Pd3Al (Pm-3m); r2SCAN; cell volume per atom 15 Å³/atom
ScTiAg4 (P4/mmm); r2SCAN; cell volume per atom 18 Å³/atom
Sc12Ir2Te3Se (P-6); PBEsol; cell volume per atom 21 Å³/atom
Ta3VPt4 (Fmm2); HSE06; cell volume per atom 16 Å³/atom
Cs2CaZn2S4 (C2/m); vdW-DF-C09; cell volume per atom 25 Å³/atom
ScTi2Co3 (P4/mmm); PBEsol; cell volume per atom 13 Å³/atom
La2Ga2Te2SeS (Pm); PET-MAD-S 1.6+D3(BJ) (machine-learned potential); cell volume per atom 27 Å³/atom
TiSiO4 (titanium orthosilicate) (Cmmm); r2SCAN; cell volume per atom 9 Å³/atom
FeCo6Pd2 (C2/m); r2SCAN; cell volume per atom 12 Å³/atom
CaRh3Ge2 (P6/mmm); optB88-vdW; cell volume per atom 18 Å³/atom
BaAgPb (Cmcm); PBEsol; cell volume per atom 32 Å³/atom
LuPd2Au2 (C2/m); PBEsol; cell volume per atom 17 Å³/atom
ZnWSe4 (Pnc2); r2SCAN; cell volume per atom 22 Å³/atom
BaCuZn2 (R3m); PBEsol; cell volume per atom 23 Å³/atom
Ga2SiS (I-42d); PBEsol (remark: doubtful: two programs disagree under PBEsol); cell volume per atom 22 Å³/atom
Y2Co2Sn (P2/m); PET-OMat-S (machine-learned potential); cell volume per atom 20 Å³/atom